First-principles data

Crystal; Case; Method; Remark; ΔE‡ relative to the adsorbed reactants [eV]; Barrier height measured from the separated reactants [eV]; Reverse activation barrier Ea,r with respect to the adsorbed products [eV]; Overall energy barrier including desorption (largest rise from any state to a subsequent one) [eV]
α-cristobalite SiO2(101) at a hydroxyl coverage of 4.9 nm⁻² (one OH per silanol Si); "reaction In-O-H* + Ti(OMe)4 → In-O-Ti(OMe)3* + MeOH (next cycle's ligand exchange; following O-H* + InMe3 → O-InMe2* + CH4 and then O-InMe2* + H2O → O-InMe(OH)* + CH4 and then O-InMe(OH)* + H2O → O-In(OH)2* + CH4; the grafted In is bonded to one O and one OH of the surface), 1.63 nm² cell"; HSE06-D3(BJ)//r2SCAN+rVV10; "r2SCAN+rVV10 missed its lab check on barriers; the starting surface has a lower form"; 1.01; -0.99; 0.55; 1.53